DFT results

Calculations on the point defect Ga_i^{0} in YGa6 in P4/nbm, no. 125 (28-atom cell, Ga-rich) with r2SCAN+rVV10+SOC (remark: doubtful) yield a ΔEf of 1.01 eV.

Calculations on the point defect Ga_i^{0} in ordered BaIn2.5Ga1.5 in P-4m2, no. 115 (30-atom cell, from the pure elements) with WC (remark: doubtful: it includes the strain energy of another functional's geometry) yield a ΔEf of 1.45 eV.